{"formula": "gallium phosphide (GaP)", "sg": "R-3m", "case": "-1.6% biaxial strain in the (10-10) plane", "experiment": "unstrained GaP (F-43m): smallest direct gap 2.74 eV (gap at the Γ point)", "xc": "LDA", "computed direct gap Eg,dir [eV]": 0.947}
{"formula": "Ni7Al2Ge2", "sg": "P-6m2", "case": "-1.5% biaxial strain in the (0001) plane", "xc": "GGA-PBEsol", "length of lattice vector a [Å]": 3.877, "c [Å]": 9.874, "mass density [g/cm^3]": 7.883, "average nearest-neighbor distance [Å]": 2.338, "shortest Ni–neighbor distance in the first coordination shell [Å]": 2.238, "longest Ni bond length in the first coordination shell [Å]": 2.630}
{"formula": "Eu7Co4InGa12", "sg": "P4/m", "xc": "PBE+U", "length of lattice vector a [Å]": 10.84, "c [Å]": 4.495}
{"formula": "LiAgGeO3", "sg": "Pmm2", "case": "-0.5% uniaxial strain along [001]", "xc": "GGA-PBE", "mean atomic volume [Å³ per atom]": 14}